Computed values

r2SCAN gives a free-standing [2-1-10] nanowire (d = 1.16 nm) of trigonal Al₃Cu₂ [P-3m1, No. 164] (30 atoms per unit cell, composition Al₁₈Cu₁₂, T = 300 K, transport along the wire axis) (remark: not checked against measurements; magnetic here, unlike the bulk, perhaps spuriously; functionals differ widely on its moments; another spin state competes) a ballistic conductance (Fermi level shifted by -0.2 eV) of 8.66 G₀, a ballistic conductance (Fermi level shifted by -0.1 eV) of 7.78 G₀, a ballistic conductance (Fermi level shifted by +0.1 eV) of 8.65 G₀ and a ballistic conductance (Fermi level shifted by +0.2 eV) of 8.60 G₀.
PBEsol on rescaled r2SCAN geometries gives a free-standing [111] nanowire (d = 0.45 nm) of cubic AlOs [Pm-3m, No. 221] (6 atoms per unit cell, composition Al₃Os₃, T = 300 K, transport along the wire axis) (remark: not checked against measurements) a ballistic conductance of 4.00 G₀, a ballistic conductance per cross-sectional area of 1.99 ×10¹⁵ S/m², a ratio to the bulk's ballistic conductance per area of 1.43 and a ratio to the bulk's conductivity (at the same constant relaxation time) of 1.25.
PBEsol + non-self-consistent spin-orbit coupling on rescaled r2SCAN geometries predicts that a free-standing [110] nanowire (d = 0.48 nm) of tetragonal Mo₂N [I4₁/amd, No. 141] (9 atoms per unit cell, composition Mo₆N₃, T = 300 K, transport along the wire axis) (remark: not checked against measurements; partly reconstructed from the ideal cut; functionals differ widely on its moments) has a ballistic conductance of 1.01 G₀, a ballistic conductance per cross-sectional area of 0.442 ×10¹⁵ S/m², a ratio to the bulk's ballistic conductance per area of 0.481 and a ratio to the bulk's conductivity (at the same constant relaxation time) of 0.340.
PBEsol on rescaled r2SCAN geometries gives a free-standing [010] nanowire (d = 1.36 nm) of orthorhombic TiSi [Pnma, No. 62] (36 atoms per unit cell, composition Ti₁₈Si₁₈, T = 300 K, transport along the wire axis) (remark: not checked against measurements; functionals differ widely on its moments) a ballistic conductance (Fermi level shifted by -0.2 eV) of 5.83 G₀, a ballistic conductance (Fermi level shifted by -0.1 eV) of 5.07 G₀, a ballistic conductance (Fermi level shifted by +0.1 eV) of 3.91 G₀ and a ballistic conductance (Fermi level shifted by +0.2 eV) of 3.88 G₀.